Simulation summary

TaN (P-6m2), WC-type structure, in shear on (10-10) along [0001], other stresses relaxed by r2SCAN → shortest Ta–N bond length at peak stress among bonds present in the unstrained crystal 2.13 Å, d_max(Ta–N) at peak stress over pairs that are neighbors at zero strain 2.53 Å